Simulation summary

We ran r²SCAN on Ca2IrRhGa (C2) and found that its K_0 is 93 GPa.

We ran PBEsol on the ordered AlP₀.₄As₀.₆(100) surface (C2) (film 13.3 angstroms in thickness) and found that its valence band maximum below the vacuum level is 4.85 eV.

When YGe (Pnma) is calculated with r²SCAN+SOC, the electronic density of states near the Fermi level (within about 0.4 eV) is 0.437 states/eV per atom.

We ran LDA on Cu₈Si (I4/mmm) (remark: doubtful: it includes the strain energy of another functional's geometry) and found that its E_f is -0.04 eV/atom.

We ran optB86b-vdW on the Sc₂RhZn(110) surface (Fm-3m) (film 11.5 angstroms in thickness) (remark: doubtful: it includes the strain energy of another functional's geometry) and found that its surface formation energy is 1.51 J m-2.

We ran EV93 on the TaRu₃Si₂(101) surface (P4/mmm) (film 11.1 angstroms in thickness) and found that its work function φ is 3.78 eV.

We ran LDA on Mo4Se6TeS (P1) (remark: doubtful: it includes the strain energy of another functional's geometry) and found that its E_f is -0.58 eV/atom.

We ran PBEsol on a neutral Zr monovacancy (VZr) in Zr₂NbSi₂ (P4/mbm) (periodic cell with 30 atoms) and found that its electronic density of states near the Fermi level (within about 0.4 eV) is 0.571 states/eV per atom.

When a neutral In monovacancy (VIn) in Hf₅In (P4/mmm) (periodic cell with 24 atoms) is calculated with PBEsol, the electronic density of states near the Fermi level (within about 0.4 eV) is 1.152 states/eV per atom.

When the KPbBi(11-20) surface (P6₃mc) (film 9.3 angstroms in thickness) is calculated with BEEF-vdW (remark: doubtful), the work function φ is 2.56 eV.

When Ni substituting for Li in Li2Ba2ZrS5 (C2/m) (1 in 6) is calculated with r²SCAN, the net magnetic moment of the simulation cell (spin only) is 1 μ_B and the maximum local spin moment is 0.917 μ_B.

When Ti4SiC2S (P-6m2) is calculated with PET-OMAD-S (machine-learned potential), the G_VRH is 121.9 GPa, the Hill-averaged Young's modulus is 295.7 GPa, the C11 is 297.8 GPa, the C12 is 93.45 GPa, the C13 is 109.9 GPa and the C33 is 326.6 GPa.